First-principles data

## hydroxylated monoclinic HfO2(-111) surface (2.3 terminal OH/nm², 2.3 bridging OH/nm²), Si atom (bonded to 4 O, and to 2 O of the surface) of intact adsorbed Si(OEt)4, adsorbed at an areal density of 0.76/nm²
r2SCAN ΔSCF on r2SCAN+rVV10 geometries results
remark: its lab check passed, but had no case like this
binding energy Eb of the silicon 2p3/2 level with respect to the vacuum level of the surface without adsorbates (calibrated to one measured line): 107.44 eV

## Hf0.5Zr0.5O2 in the tetragonal P42/nmc phase with 12.5% lutetium and 12.5% tantalum substitution on the cation sublattice, fully relaxed Hf12Zr12Lu4Ta4O64 supercell, one special quasi-random structure
r2SCAN+rVV10 results
effective number of nearest neighbors of Lu: 7.6
mean bond length of lutetium atoms: 2.276 angstrom
effective number of nearest neighbors of Hf: 6.8
mean bond length of hafnium atoms: 2.145 angstrom
effective number of nearest neighbors of Zr: 6.6
mean bond length of zirconium atoms: 2.149 angstrom

## gaseous HfF4(PH3), name: tetrafluoro(phosphine)hafnium
binary-encounter-Bethe (BEB) theory on Hartree-Fock orbitals with an ωB97M-V threshold results
remark: not checked against measurements; Hartree-Fock's electronic state may differ from DFT's
σ_ion (total, electron impact, 12 eV): 0.0314 Å²
σ_ion (total, electron impact, 15 eV): 0.355 Å²
σ_ion (total, electron impact, 20 eV): 1.85 Å²
σ_ion (total, electron impact, 30 eV): 5.38 Å²
σ_ion (total, electron impact, 50 eV): 8.86 Å²
σ_ion (total, electron impact, 70 eV): 10.2 Å²

## anatase TiO2 supercell of 8 formula units with 1 Ti replaced by Nd and 1 H added interstitially, most stable configuration found, fully relaxed cell
GGA-PBEsol results
remark: the same calculation in r2SCAN+rVV10 missed its lab check; the rutile cell is partly reconstructed; these methods wrongly put other TiO2 phases below rutile
E − E_rutile: -62.2 meV per formula unit

## gas-phase reaction Ru(CO)4(PEt3) → Ru(CO)3(PEt3) + CO
a collision-limit estimate on ωB97M(2)//PBE0-D3(BJ) results
remark: not checked against measurements
log10 of an upper bound on the high-pressure rate constant in s⁻¹ at 200 °C: 1.9
log10 of an upper bound on the high-pressure rate constant in s⁻¹ at 300 °C: 4.7
log10 of an upper bound on the high-pressure rate constant in s⁻¹ at 400 °C: 6.7

## Cu (copper) in Fm-3m, compression ∥ [100], all other σij = 0
r²SCAN results
transverse strain along [010] at 8% compressive strain: 4.0 %
transverse strain along [010] at 8.3% compressive strain: 4.2 %
transverse strain along [010] at 8.6% compressive strain: 4.4 %
transverse strain along [010] at 10% compressive strain: 5.2 %
transverse strain along [010] at 12% compressive strain: 6.5 %

## the first transition state in the aqueous cleavage of the Si-N bond of Si(OSiH3)2(NH2)-NHSiH3 (a cluster model of silicon oxynitride) by acid hydrolysis with H3O⁺, 3 further explicit waters, etchant at 1 mol/L, associative path; at this point: Si-O forms
B3LYP-D4/C-PCM results
d(Si–N) for the bond to the leaving group: 1.712 angstrom
imag. freq. (abs. value): 101 cm⁻¹
forming Si–O bond distance: 2.296 angstrom
angle between the incoming and leaving groups at the reaction center: 84 degrees

## XeF4 → XeF3 + F (gas phase)
B2GP-PLYP-D3(BJ)//ωB97X-D3(BJ) results
remark: not checked against measurements
D_0: 2.33 eV